HSE06 on r2SCAN geometries gives a Zn atom (bonded to 4 O at 1.88 to 2.16 Å) in amorphous InGaZnO$_4$ quenched at 3 K/ps (defect-free, quenched sample 7) (remark: such values missed their lab check; a learned potential made the glass; the sign means little, as η is near 1) a ⁶⁷Zn quadrupolar coupling constant C_Q of -30.4 MHz.